Calculated properties

When InLaPt (space group #62) is calculated with DFT-r2SCAN, the colour parameter L* is 75, the redness (a*) is -1, the b* is 1 and the C* is 1.

When CrPt2Rh5 (space group #139) is calculated with DFT-r2SCAN, the enthalpy of formation is -0.12 eV atom⁻¹.

We ran r2SCAN+rVV10 on Ba3Br2Si (space group #71) and found that its Drude plasma energy ħΩ_p is 0.48 eV, its root-mean-square Fermi velocity is 2.09 ×10⁵ m/s, its product of resistivity and mean free path is 483 ×10⁻¹⁶ Ω m², its lowest plasma frequency ωp is 0.40 eV, its max. plasma freq. is 0.53 eV and its best-axis ρλ is 390 ×10⁻¹⁶ Ω m².

We ran r2SCAN+rVV10 shifted to the HSE06 gap on GaSe3V (space group #11) and found that its long-wavelength index of refraction is 3.05, its clamped-ion dielectric permittivity ε(∞) is 9.31, its 589 nm refractive index is 2.47, its long-wavelength birefringence is 0.156, its birefringence value (Δn) at λ = 589 nm is 1.326 and its photon energy hν at the 1 per micron onset of direct absorption is 1.43 eV.

When B2C6Ca (space group #42) is calculated with DFT-r2SCAN, the electron density-of-states effective mass is 0.71 mₑ, the effective conduction band density of states (300 K) is 1.5e+19 cm^-3, the energy distance from the lowest conduction band to the next is 0.33 eV, the hole effective mass is 0.26 mₑ, the mh* (DOS) is 1.3 mₑ and the effective density of states at the valence band edge at room temperature is 3.8e+19 cm^-3.

When Co2HoIn (space group #51) is calculated with DFT-r2SCAN (remark: 4f moments left out), the volume dependence of the magnetic moment, ∂ln m/∂ln V is 0.53 and the bulk modulus B is 99.0 GPa.

We ran r2SCAN+rVV10 on Ba2SrBi2 (space group Ibam) and found that its electron effective mass me* along the c direction is 0.15 mₑ, its electron effective mass along [100] is 0.16 mₑ and its electron effective mass along [010] is 0.31 mₑ.

We ran DFT-r2SCAN on Mg3P3Y (space group #194) and found that its energy offset between the first and second valence bands is 0.00 eV.